Calculations on Hg<sub>2</sub>Ti<sub>3</sub>Zr<sub>3</sub> (space group #155) with rSCAN (remark: doubtful: it includes the strain energy of another functional's geometry) yield a formation energy of -0.13 eV atom⁻¹.